{"formula": "La3Y5O12", "sg": "P1", "xc": "r²SCAN", "cell volume per atom [Å³/atom]": 16}
{"formula": "Ti2TlC MAX phase", "case": "mobile electrons", "xc": "r2SCAN + SOC", "remark": "The undoped crystal's own electrons and holes change the coefficient by 10 μV/K or more up to 10²¹ per cm³ at 300 K, up to 10²¹ at 600 K and up to 10²¹ at 900 K, and the second set's often at heavier doping and lower temperature too. Those values, of which some even have their sign reversed, hang on the overlap, and on giving electrons and holes the same relaxation time. r2SCAN can close a real gap. HSE06 gives these bands no gap", "absolute Seebeck coefficient S(T = 600 K) at doping level N = 1e+18 cm⁻³ [μV K⁻¹]": 21, "absolute Seebeck coefficient S(T = 600 K) at doping level N = 1e+19 cm⁻³ [μV K⁻¹]": 21, "absolute Seebeck coefficient S(T = 600 K) at doping level N = 1e+20 cm⁻³ [μV K⁻¹]": 20, "absolute Seebeck coefficient S(T = 600 K) at doping level N = 1e+21 cm⁻³ [μV K⁻¹]": 19}
{"formula": "scheelite-type SrZnF4", "case": "mobile electrons", "xc": "r2SCAN + SOC", "absolute Seebeck coefficient S(T = 300 K) at doping level N = 1e+18 cm⁻³ [μV K⁻¹]": -419, "absolute Seebeck coefficient S(T = 300 K) at doping level N = 1e+19 cm⁻³ [μV K⁻¹]": -227, "absolute Seebeck coefficient S(T = 300 K) at doping level N = 1e+20 cm⁻³ [μV K⁻¹]": -76}
{"formula": "PrBi2O4Cl", "sg": "P4/mmm", "xc": "r2SCAN + SOC", "S_undoped(900 K) [μV K⁻¹]": -578}
{"formula": "CaCuGeO4·H2O", "sg": "P21/c", "xc": "r²SCAN", "F_vib including zero-point energy at 50 K [meV/atom]": 117, "F_vib including zero-point energy at 100 K [meV/atom]": 116, "F_vib including zero-point energy at 200 K [meV/atom]": 109, "F_vib including zero-point energy at 298 K [meV/atom]": 95, "F_vib including zero-point energy at 600 K [meV/atom]": 23, "F_vib including zero-point energy at 1000 K [meV/atom]": -123}
{"formula": "VRe2O9", "sg": "Cmc21", "xc": "r2SCAN+U+rVV10 and HSE06", "εs": 6}
{"formula": "P-copper(I) tetrathiomolybdate", "case": "at 300 K", "xc": "r2SCAN+rVV10", "a-axis κph within one 100 nm crystallite [W m⁻¹ K⁻¹]": 6.8, "κL along b in a single 100 nm grain [W m⁻¹ K⁻¹]": 6.8, "intragranular κ_lat along the c axis (grain size 100 nm) [W m⁻¹ K⁻¹]": 0.98}
{"formula": "Ga2Se3", "sg": "I41md", "xc": "r2SCAN+rVV10", "root-mean-square displacement of gallium along the c axis at 298 K [Å]": 0.120, "root-mean-square displacement of gallium perpendicular to the c axis at 298 K [Å]": 0.117, "root-mean-square displacement of selenium along the c axis at 298 K [Å]": 0.121, "root-mean-square displacement of selenium perpendicular to the c axis at 298 K [Å]": 0.141}